Computed values

| formula | space group | system | method | remark | result |
|---|---|---|---|---|---|
| step in which adsorbed TaCl5 and adsorbed AlH2 react to give adsorbed TaCl4 and adsorbed AlH2Cl on Al-terminated Al3Ta(110) | - | - | harmonic transition-state theory on r2SCAN+rVV10//rev-vdW-DF2 | the same calculation in rev-vdW-DF2 missed its lab check on barriers | log10 k_fwd (s⁻¹ per site, unit coverages) at 200 °C 12.0; log10 k_fwd (s⁻¹ per site, unit coverages) at 300 °C 12.0; log10 k_fwd (s⁻¹ per site, unit coverages) at 400 °C 12.1 |
| Sr adatom on free-standing 1L 1H-MoS2 with one V_Mo point defect | - | - | HSE06+rVV10 on r2SCAN+rVV10 geometries | the same calculation in r2SCAN+rVV10 missed its lab check | E_b at the lowest-energy site, relative to the free atom (positive = bound) 5.58 eV; energy of the transition state for crossing the sheet, with the free atom as zero -4.70 eV; relative energy of the deepest site (zero: adatom on pristine sheet) -3.94 eV; energy relative to an adatom on the pristine sheet at the transition state for passing through -3.06 eV |
| ordered Hf0.5Zr0.5O2 | P-1 | point defect Au(Hf), chemically ordered alloy | r²SCAN | - | Bader charge on Au for defect charge state q = +1 1.72 e; Bader charge on Au for defect charge state q = -1 1.24 e; Bader charge on Au for defect charge state q = -2 0.93 e; Bader charge on Au for defect charge state q = -3 0.41 e |
| single gas-phase pair of neutral Ni atoms | - | lowest electronic state found, head-on collision, vs. center-of-mass energy | scalar-relativistic Hartree-Fock | not checked against measurements | minimum internuclear distance at a collision energy of 3 eV 1.945 Å; minimum internuclear distance at a collision energy of 10 eV 1.543 Å; minimum internuclear distance at a collision energy of 30 eV 1.231 Å; minimum internuclear distance at a collision energy of 100 eV 0.957 Å; minimum internuclear distance at a collision energy of 300 eV 0.733 Å; minimum internuclear distance at a collision energy of 1000 eV 0.526 Å |
| In-Ga-O in the amorphous phase (In:Ga at. ratio 1:2) | - | Ga atom (bonded to 4 O; 3.35 Å from the defect) at interstitial H (charge -1; as H on metal; nearest metals Ga at 1.8 Å, In at 1.9 Å, In at 2.7 Å, Ga at 2.9 Å and Ga at 3.4 Å) | r²SCAN | such values missed their lab check; a learned potential made the glass; usually not the lowest form at this charge | ⁷¹Ga quadrupole coupling C_Q (eQV_zz/h) -12.3 MHz; EFG asymmetry parameter η 0.19 |
| amorphous InGaZnO_x (In/Ga/Zn molar ratio 3/2/1) | - | O atom (bonded to 2 In, 1 Ga and 1 Zn; 3.20 Å from the defect) at interstitial H (charge +1; as a hydroxyl; nearest metals Ga at 2.4 Å, Zn at 2.5 Å, Ga at 3.1 Å, In at 3.2 Å and Zn at 3.7 Å) | LAK on r2SCAN geometries | such values missed their lab check; a learned potential made the glass | NQCC C_Q for ¹⁷O 3.88 MHz |
| single O atom inserted into amorphous Ru50Ta50 | - | mean over cells, most stable site half filled in equilibrium with ideal triplet O2 gas | r²SCAN | not checked against measurements; a learned potential made the glass | log10 gas pressure (bar, 25 °C) -106.4; log10 gas pressure (bar, 100 °C) -83.1; log10 gas pressure (bar, 400 °C) -41.9 |
| gas-phase protonolysis TS for GeCl4 + HCOOH → GeCl3OCHO + HCl | - | reaction path with 2S+1 = 1 | ωB97X-D3(BJ) | - | imaginary frequency magnitude 531 1/cm; sum of Hirshfeld atomic charges Σq over the fragment from reactant 1 -0.11 e |
| the aqueous cleavage of the Si-H bond of Si(AsH2)(SiH3)(OH)-H (a cluster model of silicon with arsenic) by F⁻ | - | 3 further explicit waters, etchant at 1 mol/L, associative path | PBE0-D3(BJ)/SMD//B3LYP-D4 | this method missed its lab check | effective activation Gibbs energy at 25 °C (maximum rise above the lowest preceding minimum, reactants included) 85.1 kJ mol⁻¹; log10 of the per-bond transition state theory rate in s⁻¹ at 25 °C in 1 M etchant -2.1 |
| layered hexagonal AlN co-doped with 16.7 cat% Be and 16.7 cat% Hf, held flat | - | σ = 0, single SQS configuration, Al32Be8Hf8N48 | r2SCAN+rVV10 | - | volume per cation site 20.44 Å^3; axial ratio c/a 1.306 |
| aqueous cleavage of the Si-Cl bond of Si(OSiH3)(OH)2-Cl (a cluster model of SiO2 with leftover Cl) by water (helped by HF) | - | microsolvated by 3 extra waters, 1 mol/L etchant, associative route | B3LYP-D4/C-PCM | this method missed its lab check | Gibbs free energy rise ΔG (25 °C, between the two barrier-defining points of ωB97M-V) 53.2 kJ mol⁻¹ |
| amorphous InGaZnO_x (In/Ga/Zn molar ratio 3/1/2) | - | In atom (with a share of the trapped electrons; neighbours O at 2.15, 2.22 and 2.49 Å; nearest metal Zn at 2.96 Å; 3.93 Å from the defect) at interstitial H (charge -1; as a hydroxyl; nearest metals Zn at 2.4 Å, Zn at 2.4 Å, Zn at 2.6 Å, In at 2.6 Å and In at 2.7 Å) | LAK on r2SCAN geometries | such values missed their lab check, which had only other elements; a learned potential made the glass; it may ionize in a larger cell; metals trap two of the electrons, and in HSE06 such forms are almost never as stable as charge +1 | nuclear quadrupole interaction constant C_Q(¹¹⁵In) -376 MHz; EFG asymmetry parameter η 0.61 |
| amorphous InGaZnO_x (In/Ga/Zn molar ratio 2/2/1) | - | In atom (bonded to 6 O at 2.12 to 2.43 Å), melt-quench model no. 3, without defects | r2SCAN with semicore states | such values missed their lab check, which had only other elements; a learned potential made the glass | nuclear quadrupole interaction constant C_Q(¹¹⁵In) 188 MHz |
| the transition state of the gas-phase oxygen transfer WO2Cl2 + CO → WOCl2 + CO2 | - | triplet path | ωB97X-D3(BJ) | - | imaginary frequency magnitude 462 1/cm; W–C distance for the extra bond between the two reactants 2.23 Å; W-C Mayer bond order (extra bond between the reactants) 0.47; sum of Hirshfeld atomic charges Σq over the fragment from reactant 1 -0.21 e; sum of atomic spin populations over the first reactant 1.72 |
| reaction Ti(CH3CH(CH3)O)4(g) + 1/2 [AlCl3]2(g) + 7/2 H2(g) → TiAl(s) + 4 CH3CH(CH3)OH(g) + 3 HCl(g) | - | - | ωB97M(2) with measured sublimation enthalpies and rev-vdW-DF2's formation energy of the solid | the same calculation in ωB97M-V missed its lab check | ΔH_rxn(298 K) 6.95 eV |
| YNi2B2 | C2/c | r2SCAN-optimized geometry with lattice parameters b < c < a | HSE06 | - | mean Fermi velocity v_F 4.75 ×10⁵ m/s |